Calculated properties

* B at the Σ19 symmetric tilt GB in fcc Cu with boundary plane (331) and tilt axis [1-10], with 0.9 solute atoms per square nanometre: GGA-PBEsol (remark: the same calculation in r2SCAN missed its lab check) segregation energy from its most stable site in bulk Cu (negative if bound) (most stable site) -1.68 eV